{"compound": "Ga2AsSb", "space_group": "Cm", "system": "-3% uniaxial strain along [100]", "method": "DFT-r2SCAN", "maximum first-shell bond length around antimony [Å]": 2.642, "⟨ε_⊥⟩ [%]": 0.604}
{"compound": "tetragonal Mg6CdZnS8", "space_group": "#123", "method": "DFT-r2SCAN", "V/N [Å³ per atom]": 18}
{"compound": "cubic Ba4Zr3PbO12", "space_group": "#229", "system": "[111] axis strained uniaxially by +1.6%", "method": "DFT-HSE06", "lowest ω_opt(Γ) (< 0 if imaginary) [1/cm]": 52.89}
{"compound": "cadmoselite (cadmium selenide)", "system": "applied [1-100]–[0001] shear of +3.38%", "method": "r2SCANh", "theoretical VBM–CBM gap [eV]": 1.6, "lab value": "unstrained CdSe (P63mc): band gap = 1.74 eV (300 K)"}